Computed values

[DFT-r2SCAN] orthorhombic Cs2PbBrI3 (space group #71), -0.8% biaxial strain in the (001) plane (remark: without LO-TO splitting): top zone-centre optical mode = 103 1/cm
[DFT-r2SCAN] rhombohedral Cd5SeTe4 (space group #160), on the lattice of Hg5SeTe4 (remark: without LO-TO splitting): top zone-centre optical mode = 180 1/cm